Simulation summary

rev-vdW-DF2 predicts that the CHC(CF3)(O)O* fragmentation step giving CF3C(O)O* + CH* on an Ir(100) slab has a r‡(C–C), breaking bond of 2.06 Å, a rigid-slab imaginary frequency at the first-order saddle point, given as a positive number of 599 cm-1, a transition-state net Bader charge of the adsorbate of -0.97 e and a ZPE correction to the forward barrier of -0.07 eV.
rev-vdW-DF2 predicts that the splitting of CHCCHCHCHC* into CHCHCHC* and CHC* on the (010) face of NiSi terminated by nickel and silicon (b the shortest axis, c the longest) (remark: the surface itself rearranges; a much lower path may exist) has a r‡(C–C), breaking bond of 2.22 Å, a rigid-slab imaginary frequency at the first-order saddle point, given as a positive number of 169 cm-1, a transition-state net Bader charge of the adsorbate of -3.76 e and a ZPE correction to the forward barrier of -0.09 eV.
rev-vdW-DF2 predicts that the surface reaction CCHCHCHCCC_ads → CCHCHCHC_ads + C2_ads at the Al/Ru-terminated (110) surface of RuAl has a r‡(C–C), breaking bond of 1.90 Å, a rigid-slab imaginary frequency at the first-order saddle point, given as a positive number of 405 cm-1, a transition-state net Bader charge of the adsorbate of -2.35 e and a ZPE correction to the forward barrier of -0.06 eV.
rev-vdW-DF2 predicts that the reaction C2H4* → 2 CH2* on Si-terminated HfSi(210) (axes b < c < a) has a r‡(C–C), breaking bond of 2.20 Å, a rigid-slab imaginary frequency at the first-order saddle point, given as a positive number of 466 cm-1, a transition-state net Bader charge of the adsorbate of -1.35 e and a ZPE correction to the forward barrier of -0.15 eV.
rev-vdW-DF2 gives the CCHCCCHCHCC* fragmentation step giving CCCHCHCC* + CHC* on an Rh(100) slab (remark: the barrier may be too low, as DFT didn't follow the whole path) a r‡(C–C), breaking bond of 1.93 Å, a rigid-slab imaginary frequency at the first-order saddle point, given as a positive number of 278 cm-1, a transition-state net Bader charge of the adsorbate of -1.17 e and a ZPE correction to the forward barrier of -0.08 eV.
rev-vdW-DF2 gives the reaction cyclo[CCCH2CCHCHCHCH]* → CH2CCHCHCHCHCC* on Al/Cu-terminated θ-CuAl2(101) a r‡(C–C), breaking bond of 2.44 Å, a rigid-slab imaginary frequency at the first-order saddle point, given as a positive number of 221 cm-1, a transition-state net Bader charge of the adsorbate of -1.80 e and a ZPE correction to the forward barrier of -0.09 eV.